Simulation summary

| Formula | Space group | Case | Functional | Surface energy [J/m2] |
|---|---|---|---|---|
| Sr2Ca4N3Cl3 | P-3m1 | (0001) surface | r2SCAN | 0.6 |